Q: What does phonons alone in r²SCAN, at 300 K give for CaCo2Si2 (space group I4/mmm) (spin-orbit: if heavy)?
A: The phonon-limited resistivity at 300 K in r2SCAN, with any correction for spin-orbit coupling is 11.56 μΩ cm and the mean free path of electrons at 300 K in r2SCAN, with any correction for spin-orbit coupling is 14.6 nm.

Q: What does phonons alone in r²SCAN, at 300 K give for WC-type VN (spin-orbit: if heavy)?
A: The phonon-limited resistivity at 300 K in r2SCAN, with any correction for spin-orbit coupling is 20.02 μΩ cm and the mean free path of electrons at 300 K in r2SCAN, with any correction for spin-orbit coupling is 38.4 nm.